compound	space group	system	functional	result
merenskyite (PdTe2)	-	-1.5% uniaxial deformation along [0001]	PBEsol	lowest ω_opt(Γ) (< 0 if imaginary) 79.84 cm-1
rhombohedral cesium copper bismuth chloride CsCu2BiCl6	#148	-	PBEsol	lowest ω_opt(Γ) (< 0 if imaginary) 22.75 cm-1; relative permittivity εr (electronic contribution, averaged over directions) 3.642; direction-averaged n(0) 1.908; signed birefringence (nε − nω) -0.365
hexagonal ZrAgAl intermetallic	#187	-1.5% uniaxial deformation along [0001]	BLYP	lowest ω_opt(Γ) (< 0 if imaginary) 101.8 cm-1
1T-HfS2	P-3m1	+1.2% uniaxial strain along [1-100]	r2SCAN+D3(BJ)	lowest ω_opt(Γ) (< 0 if imaginary) 155.8 cm-1; mean κ_lat (T = 300 K) 13.53 W/m-K; κL (⊥ c, 300 K) 18.71 W/m-K; c-axis lattice thermal conductivity at 300 K 3.172 W/m-K; lattice thermal conductivity (κxx + κyy + κzz)/3 at 300 K with one isotope per element 13.63 W/m-K
tetragonal perovskite SrHfO3	-	+3% (001) biaxial strain	PBEsol	lowest ω_opt(Γ) (< 0 if imaginary) -111.0 cm-1; relative permittivity εr (electronic contribution, averaged over directions) 4.465; direction-averaged n(0) 2.113; signed birefringence (nε − nω) 0.033
monoclinic As1 In5 N2 Sb2	#8	-	PBEsol	lowest ω_opt(Γ) (< 0 if imaginary) 35.52 cm-1
orthorhombic Cu5Ga intermetallic	#65	-1% (001) biaxial strain	r²SCAN	lowest ω_opt(Γ) (< 0 if imaginary) 144.2 cm-1
KNaMg2P2	P4mm	-	PBEsol	lowest ω_opt(Γ) (< 0 if imaginary) 92.06 cm-1; relative permittivity εr (electronic contribution, averaged over directions) 6.672; direction-averaged n(0) 2.583